Compound & Space group & Case & Theory & Remark & Vacuum work function [eV] \\
\hline
trigonal Au$_5$CuSn$_6$ & P$\bar{3}$1m & (11$\bar{2}$0) face, 7.4 Å thick & DFT-PBEsol & - & 4.3 \\
orthorhombic ordered CdS$_{0.2}$Se$_{0.8}$ & Immm & (100) face, 5.9 Å thick & DFT-r2SCAN & - & 5.0 \\
monoclinic Fe$_3$Si$_4$ & C2/m & (010) face, 3.6 Å thick & MS1 & - & 4.4 \\
orthorhombic Ti$_2$VSi$_3$ & Amm2 & (010) face, 7.5 Å thick & DFT-r2SCAN & - & 4.5 \\
ZrTiCu & - & (110) slab, ~9 Å thick, outermost Cu replaced by Li & DFT-HSE06 & doubtful & 3.2 \\
monoclinic CoNi$_2$Au$_3$Sn$_6$ & C2/m & (100) face, 12.7 Å thick & DFT-r2SCAN & - & 4.6 \\
orthorhombic AgPS & Pnma & (100) face, 11.8 Å thick & DFT-PBEsol & - & 4.6 \\
Sc5HfN4 & - & (100) film, about 13 Å thick (on the ordered crystal's own axes) & DFT-r2SCAN & - & 2.6 \\
tetragonal ordered MgZr$_{0.5}$Ti$_{0.5}$ & P4mm & (110) face, 10.5 Å thick & r²SCAN+D3(BJ) & - & 3.5 \\
trigonal PdNiIn$_3$ & P$\bar{3}$m1 & (11$\bar{2}$0) face, 8.9 Å thick & HSE12s & - & 4.4 \\
MgPt2Al & I4/mmm & (100) surface, 6.1 Å film & DFT-r2SCAN & - & 4.4 \\
tetragonal ZrAg$_2$ & I4/mmm & (100) face, 7.0 Å thick & DFT (LDA) & - & 3.7 \\